Calculated properties

| formula | space group | system | method | calculated width of the largest electronic gap close to EF [eV] | calculated ε(lowest unoccupied) − ε(highest occupied) [eV] | measured |
|---|---|---|---|---|---|---|
| Li2TaNbO6 | R3 | - | HSE06@PBE | 5.982 | 5.982 | - |
| Ge3Si3N8 | R3 | V_{N}^{×} defect (next to 1 Ge and 2 Si), 28-atom cell | DFT-PBE | 1.063 | 0.293 | - |
| Al2SeS | - | neutral Se vacancy in a sheet, 36-atom cell | HSE03 | 1.860 | 1.860 | - |
| AlBNP | P-6m2 | under +1.5% of biaxial strain in the (0001) plane (on the ordered crystal's own axes) | PBE+D3(BJ) | 0.509 | 0.509 | - |
| monoclinic NaOH | - | under +0.75% of biaxial strain in the (010) plane | DFT-PBE | 3.073 | 3.073 | - |
| TiSiO4 | Cmmm | - | WC | 1.100 | 1.100 | - |
| SrAg4PbO4 | C2 | - | HSE06@PBE | 2.952 | 2.952 | - |
| rhombohedral Al4C3 | - | under +1.5% of biaxial strain in the (0001) plane | PBE0@PBE | 2.874 | 2.874 | unstrained Al4C3 (R-3m): band gap = 2.0 eV (approximate value) |